Computed values

AlAs3Ga3N (space group R3m, No. 160) | LDA | theoretical bandgap: 0.00 eV
F8Ga2Pd (space group C2/m, No. 12) | HSE12s (remark: doubtful: a missing or small moment may come from starting with too little spin, or none) | theoretical bandgap: 3.54 eV